Computed values

C40-structured TaSi2(11−21) with a Pt(111) overlayer by r2SCAN+rVV10 -> interfacial distance 1.72 angstrom
ZrO2(111) (baddeleyite type) with a NiAl(110) overlayer by r2SCAN+rVV10 -> interfacial distance 1.67 angstrom
P3121 Te(10-10) on P42/mnm TiO2(100) by r2SCAN+rVV10 with HSE06 band edges -> valence band offset Ev(Te) − Ev(TiO2) 3.07 eV, conduction band offset Ec(Te) − Ec(TiO2) 0.10 eV
PtIn2 on InGaP2(110) by r2SCAN with HSE06 band edges (remark: this method failed its lab check) -> n-type Schottky barrier height 1.02 eV, p-type Schottky barrier height 0.71 eV
B-type pentoxide-structured Nb2O5(100) with a Ni(111) overlayer by r2SCAN+rVV10 -> interfacial distance 1.77 angstrom
ScPt3(100) [Pm-3m] on top of Ba2PdF6(100) [Cmce] by r2SCAN+rVV10 -> closest atomic contact across the interface 1.98 angstrom, interface dipole Δ 0.00 eV
YIr/CdSe(10-10) Schottky contact by r2SCAN -> γ_int -0.72 J/m2
crystalline Hf3Al electrode on amorphous Al2O3 by r2SCAN (remark: a learned potential made the glass; this method failed its lab check) -> Φm,eff 3.366 eV
BP(111)B [F-43m] on top of Ca2SnO4(010) [Pbam] by r2SCAN+rVV10 -> work of separation 2.86 J/m2, closest atomic contact across the interface 1.37 angstrom, interface dipole Δ 1.29 eV
VIr3/BAs(001) Schottky contact by r2SCAN -> γ_int 1.66 J/m2
largely disordered TiZn electrode on amorphous HfO2, with 4.5 interfacial O atoms per nm² by r2SCAN (remark: a learned potential made the glass) -> Φm of the separated electrode 4.137 eV
W2C(010) [Pbcn] on top of BeSiN2(010) [Pna21] by r2SCAN+rVV10 (remark: this method failed a lab check: work of separation) -> work of separation 4.01 J/m2